compound  symmetry  case  functional  calculated minimum direct band gap [eV]
BaCaTi2O6  Fm-3m  on the lattice of BaSrTi2O6  PBE  1.738
La2CdSnO6  P21/c  -  PBE0@PBE  3.464